Computed values

- trigonal MgCuAs in P3m1, no. 156, (11-20)-oriented surface, slab thickness = 8.2 Å: HSE06 calculated band gap E_g 0.7 eV
- orthorhombic In3Ga2PSb4 in Imm2, no. 44, (1 0 0)-oriented surface, slab thickness = 4.4 Å: HSE06 calculated band gap E_g 1.3 eV
- CoAu5 in P4/mmm: PBEsol calculated band gap E_g 0.0 eV
- CsK2At3 in P-3m1, (10-10) surface, 13.5 Å film: r2SCAN+rVV10 calculated band gap E_g 2.6 eV